Computed values

Ag5Zn2Ga5 (space group C2/m) | DFT-r2SCAN | electric field gradient Vzz at Zn: -3.80 ×10²¹ V/m² | Zn quadrupolar asymmetry parameter ηQ: 0.47 | Zn quadrupolar coupling constant CQ (absolute value): 11.2 MHz | highest NQR transition frequency for Zn: 3.24 MHz
Y3Fe2Ni4 (space group C2/m) | DFT-r2SCAN | electric field gradient Vzz at Fe: 6.11 ×10²¹ V/m² | Fe quadrupolar asymmetry parameter ηQ: 0.10
Cs3S3SbSe (space group R3c, #161) | r²SCAN+rVV10 | electric field gradient Vzz at Cs: -10.5 ×10²¹ V/m² | Cs quadrupolar asymmetry parameter ηQ: 0.18 | Cs quadrupolar coupling constant CQ (absolute value): 0.875 MHz | highest NQR transition frequency for Cs: 0.187 MHz | electric field gradient Vzz at Sb: -2.71 ×10²¹ V/m² | Sb quadrupolar asymmetry parameter ηQ: 0.00
Cs2Rb3CuSb2 (space group R-3m) | r²SCAN+rVV10 | electric field gradient Vzz at Cs: 6.93 ×10²¹ V/m² | Cs quadrupolar asymmetry parameter ηQ: 0.00 | Cs quadrupolar coupling constant CQ (absolute value): 0.575 MHz | highest NQR transition frequency for Cs: 0.123 MHz | electric field gradient Vzz at Cu: -8.93 ×10²¹ V/m² | Cu quadrupolar asymmetry parameter ηQ: 0.00
Au2BaTe2 (space group Pnma, #62) | r²SCAN+rVV10 | electric field gradient Vzz at Ba: 3.69 ×10²¹ V/m² | Ba quadrupolar asymmetry parameter ηQ: 0.67 | Ba quadrupolar coupling constant CQ (absolute value): 21.1 MHz | highest NQR transition frequency for Ba: 11.3 MHz
AgBa2In6Rh (space group P-3m1, #164) | DFT-r2SCAN | electric field gradient Vzz at Ag: -5.04 ×10²¹ V/m² | Ag quadrupolar asymmetry parameter ηQ: 0.00 | electric field gradient Vzz at In: -12.1 ×10²¹ V/m² | In quadrupolar asymmetry parameter ηQ: 0.01 | In quadrupolar coupling constant CQ (absolute value): 226 MHz | highest NQR transition frequency for In: 37.7 MHz
InMg4Zn3 (space group P4/mmm, #123) | DFT-r2SCAN | electric field gradient Vzz at Mg: 0.09 ×10²¹ V/m² | Mg quadrupolar asymmetry parameter ηQ: 0.67 | Mg quadrupolar coupling constant CQ (absolute value): 0.441 MHz | highest NQR transition frequency for Mg: 0.123 MHz | electric field gradient Vzz at In: -0.44 ×10²¹ V/m² | In quadrupolar asymmetry parameter ηQ: 0.00
Ag2Ga2Sr (space group I4/mmm, #139) | DFT-r2SCAN | electric field gradient Vzz at Sr: 2.58 ×10²¹ V/m² | Sr quadrupolar asymmetry parameter ηQ: 0.00 | Sr quadrupolar coupling constant CQ (absolute value): 19.1 MHz | highest NQR transition frequency for Sr: 3.18 MHz | electric field gradient Vzz at Ag: -0.56 ×10²¹ V/m² | Ag quadrupolar asymmetry parameter ηQ: 0.00